First-principles data

At the PET-OMat-S (machine-learned potential) level, CoNiV2Sb4 (space group P-31m) shows a bulk modulus of 119 GPa.

According to r2SCAN, CsGaCl3 (space group Pm-3m, #221) (initial space group: Pm-3m) has a bulk modulus of 35 GPa.

According to PET-OMat-S (machine-learned potential), CoPt3Ni12 (space group P4/mmm, #123) has a bulk modulus of 204 GPa.

At the SevenNet-0 (machine-learned potential) level, V2NbIr3 (space group P4/mmm) shows a bulk modulus of 255 GPa.

According to PBEsol, SrPbSSe (space group R3m) has a bulk modulus of 53 GPa.

According to PBEsol, Be2ZnSe2Te (space group I-4m2, #119) has a bulk modulus of 68 GPa.

According to HSE06, MgLa3S (space group Pmmm) has a bulk modulus of 33 GPa.

At the r2SCAN level, ScLiAlSn (space group Pmmm, #47) shows a bulk modulus of 66 GPa.